Computed values

N2O(ads) → NO(ads) + N(ads) on Ru(0001) at a Cl precoverage of 5.9 nm⁻², 1.02 nm² cell; optB88-vdW//rev-vdW-DF2 (remark: the same calculation in rev-vdW-DF2 missed its lab check on clean surfaces' barriers); activation barrier from the adsorbed reactant 0.16 eV; reverse activation barrier from the separately adsorbed products 2.11 eV; energy of the transition state relative to the gas-phase reactant -0.62 eV; energy of the transition state less that on the clean surface, both relative to the gas 0.53 eV